DFT results

| compound | space group | theory | calculated SOC-corrected band gap [eV] | mass per unit volume [g/cm3] | energy above the convex hull of competing phases [meV atom⁻¹] |
|---|---|---|---|---|---|
| Mg7Be15Ga2Te24 | P1 | HSEsol | 1.15 | 4.77 | 81 |